DFT results

[PBEsol ΔSCF on r²SCAN+rVV10 geometries] F/a-HfO₂ at 6.7 F atoms nm⁻², F atom (bonded to Mo; one of 3 alike) of intact adsorbed MoF6, surface concentration Γ = 0.84 nm⁻² (remark: not checked against measurements; one small patch, and a learned potential made the glass; the surface is metastable, as it has a lower form; a bond of the surface opens; less sure, as electrons probably drifted into a level that the hole pulls down): F 1s binding energy shift relative to F bonded to Mo in gas-phase MoF₆ = -2.49 eV
[HSE06 ΔSCF on r²SCAN+rVV10 geometries] pristine monoclinic ZrO₂(-111), F atom (in F3S; bonded to S, and to Zr of the surface; F-S 1.86 Å, F-surface Zr 2.29 Å) of reacted SF4 (split into F3S (on O and Zr) and F (on Zr)), surface concentration Γ = 0.75 nm⁻² (remark: not checked against measurements; other products may be lower): F 1s chemical shift referenced to gas-phase SF₄, mean of 4 F bonded to S = -3.48 eV
[RPBE ΔSCF on r²SCAN+rVV10 geometries] clean, distorted cubic TaN(100) surface, F atom (bonded to C; F-C 1.35 Å; one of 2 alike) of intact adsorbed hexafluorobutadiene, surface concentration Γ = 0.65 nm⁻² (remark: not checked against measurements; the thin slab distorts; the surface is metastable, as it has a lower form; the slab is probably too thin, so it may be 0.4 eV off; at best metastable, as a reacted form is lower): ΔEB(F 1s) + Φ(adsorbate-free surface), relative to gaseous C₄F₆ F bonded to C at 1.35 Å = -3.18 eV
[r²SCAN ΔSCF on r²SCAN+rVV10 geometries] Si0.5Ge0.5(100), with OH on each dimer's Si and H on its Ge, on alternate sides of the row, F atom (bonded to Si of the surface) of reacted NF3 (split into F2N (on Ge) and F (on Si)), coverage 0.82 per nm² (remark: not checked against measurements; one random arrangement of the alloy; other products may be lower): F 1s binding energy shift relative to F bonded to N in gas-phase NF₃ = -4.70 eV, F 1s CLS in the initial-state approximation, relative to F bonded to N in isolated NF₃ molecules = -2.58 eV, final-state relaxation contribution to the F 1s chemical shift from fluorine bonded to nitrogen in the free NF₃ molecule = -2.12 eV